DFT results

With MACE-MPA-0 (machine-learned potential), we obtain for Na2PdZnO4 (space group P2/m) a volume per atom of 11.4 Å³ per atom. With DFT-PBEsol, we obtain for orthorhombic CaMgTl2Al (space group F222) a volume per atom of 25.1 Å³ per atom. Calculations on monoclinic KScTeS (space group C2/m) with WC yield a volume per atom of 27.3 Å³ per atom. With OFR2, we obtain for cubic Nb6FePd (space group Pm-3) a volume per atom of 16.4 Å³ per atom. With DFT-HSE06, we obtain for orthorhombic PbGe2Si5 (space group Fmm2) a volume per atom of 22.6 Å³ per atom. Calculations on tetragonal Ag3PSe4 (space group I-42m) with PET-OMAD-S (machine-learned potential) yield a volume per atom of 24.2 Å³ per atom. With GFN1-xTB (tight binding), we obtain for AgCuAuI4 (space group C2) a volume per atom of 33.4 Å³ per atom. With rVV10, we obtain for monoclinic ThBrCl (space group P2_1/m) a volume per atom of 28.6 Å³ per atom.